First-principles data

SevenNet-0 (machine-learned potential) run on MgCu2GeTe4 [I-42m], Pd substituting for Cu, 1 in 8 finished: substitution energy E_sub = -0.3 eV
PBEsol run on orthorhombic CaGe₂O₅ [Pbam], Ni replacing Ge (6-fold site), 1 in 8 finished: substitution energy E_sub = 3.2 eV
PET-OMAD-S (machine-learned potential) run on monoclinic Pt₂La₂Ge₃ [P2₁/m], Ca replacing La (9-fold site), 1 in 8 finished: substitution energy E_sub = 0.7 eV
PBEsol run on cubic ZnLa₂Ge [Fm-3m], Gd replacing La, 1 in 16 finished: substitution energy E_sub = 0.0 eV
PBEsol run on trigonal CrMoW₃N₅ [P3m1], Ta replacing Mo, 1 in 4 finished: substitution energy E_sub = -1.6 eV
BEEF-vdW run on rhombohedral Y₈CP₃S₄ [R-3m], Bi replacing Y (next to 1 C, 2 P and 3 S), 1 in 16 (remark: doubtful: it includes the strain energy of another functional's geometry) finished: substitution energy E_sub = 3.9 eV
r²SCAN run on Li2ZnGeS4 [Pc], Bi substituting for Ge, 1 in 4 finished: substitution energy E_sub = 1.8 eV
r²SCAN run on trigonal Pt₇Rh₂ [P-31m], Co replacing Pt (next to 6 Pt and 6 Rh), 1 in 21 (remark: doubtful: the cells may be in different spin or electronic states, so their differences needn't come from the stated change) finished: substitution energy E_sub = -0.6 eV
mBEEF run on TiMoCN [P-3m1], Sn substituting for Ti (next to 6 N), 1 in 8 (remark: doubtful: it includes the strain energy of another functional's geometry) finished: substitution energy E_sub = 6.1 eV
r²SCAN run on tetragonal Sn₃In₅ [P4/mmm], Si replacing In (site 1 of 3), 1 in 20 (remark: doubtful) finished: substitution energy E_sub = 1.2 eV
rSCAN run on orthorhombic Al₃Ga₃P₂As₄ [Pmm2], Ge replacing Ga (next to 3 As and 1 P), 1 in 6 (remark: doubtful: it includes the strain energy of another functional's geometry) finished: substitution energy E_sub = 1.8 eV
WC run on ferroelectric RbH₂PO₄ [Fdd2], N replacing O (next to 1 H and 1 P), 1 in 16 (remark: doubtful: it includes the strain energy of another functional's geometry) finished: substitution energy E_sub = 4.7 eV
PBEsol run on monoclinic Zn₃CdS₂Se₂ [Cm], Cu replacing Cd, 1 in 4 finished: substitution energy E_sub = 1.3 eV
PET-MAD-S 1.6 (machine-learned potential) run on wurtzite InN [P63mc], Sb substituting for N, 1 in 18 finished: substitution energy E_sub = 2.8 eV
MACE-MPA-0 (machine-learned potential) run on C15 Ir₂Sc [Fd-3m], Lu replacing Sc, 1 in 8 finished: substitution energy E_sub = -0.3 eV
r2SCAN+D3(BJ)-ATM run on K2ScTlI6 [R3], Te substituting for I (site 2 of 2), 1 in 24 (remark: doubtful: it includes the strain energy of another functional's geometry) finished: substitution energy E_sub = 2.2 eV
r2SCAN+D3(BJ)-ATM+SOC run on stannite InZn₂CuS₄ [I-42m], Hg replacing Zn, 1 in 8 finished: substitution energy E_sub = 1.5 eV
r²SCAN run on NbRh [P2/m], Au substituting for Rh (site 2 of 2), 1 in 12 finished: substitution energy E_sub = 0.5 eV
N12 run on spinel Ga₂ZnO₄ [Fd-3m], Nb replacing Zn, 1 in 4 (remark: doubtful: it includes the strain energy of another functional's geometry) finished: substitution energy E_sub = 3.0 eV
HSE06 run on orthorhombic MnSr₃N₃ [Cmcm], Pt replacing Mn, 1 in 4 (remark: doubtful: it includes the strain energy of another functional's geometry) finished: substitution energy E_sub = 1.9 eV
GAM run on tetragonal AlCo₂U₂ [P4/mbm], Mn replacing Co, 1 in 12 (remark: doubtful: it includes the strain energy of another functional's geometry) finished: substitution energy E_sub = 0.6 eV
MACE-MPA-0 (machine-learned potential) run on triclinic Ti₃Se [P1], Te replacing Se, 1 in 8 finished: substitution energy E_sub = 1.2 eV
PBEsol run on SrCu3 [R-3m], Au substituting for Cu (site 1 of 2), 1 in 24 finished: substitution energy E_sub = -0.7 eV
SCAN+rVV10 run on rhombohedral ScLiC₂O₆ [R-3], B replacing C, 1 in 8 (remark: doubtful: it includes the strain energy of another functional's geometry) finished: substitution energy E_sub = -0.7 eV
LDA run on rhombohedral GaIn₃PSb₃ [R3m], Se replacing P, 1 in 4 (remark: doubtful: it includes the strain energy of another functional's geometry) finished: substitution energy E_sub = -0.3 eV
optB88-vdW run on trigonal Ga₃RuSc₃Ge₂ [P31m], W replacing Sc, 1 in 9 (remark: doubtful: it includes the strain energy of another functional's geometry) finished: substitution energy E_sub = 3.5 eV
AM05 run on 9R-RuBaO₃, Sr replacing Ba (site 2 of 2), 1 in 6 (remark: doubtful: it includes the strain energy of another functional's geometry) finished: substitution energy E_sub = 0.3 eV
PBEsol run on tetragonal TiHfN₂O [I4mm], vanadium replacing Ti, 1 in 5 finished: substitution energy E_sub = 2.0 eV
WC run on tetragonal ordered Mg₀.₅Cd₀.₅Se [P-4m2], P replacing Se, 1 in 16 (remark: doubtful: it includes the strain energy of another functional's geometry) finished: substitution energy E_sub = 2.6 eV
r2SCAN+rVV10+SOC run on rhombohedral SnSb₂Te₄ [R-3m], Hf replacing Sb, 1 in 8 (remark: doubtful: it includes the strain energy of another functional's geometry) finished: substitution energy E_sub = -1.6 eV
SevenNet-0 (machine-learned potential) run on tetragonal PdRu₃Sc₄ [P4/mmm], Cu replacing Pd, 1 in 4 finished: substitution energy E_sub = 1.4 eV
mBEEF run on hexagonal Zn₃Cu₂Y [P6/mmm], Au replacing Cu, 1 in 12 (remark: doubtful: it includes the strain energy of another functional's geometry) finished: substitution energy E_sub = -0.7 eV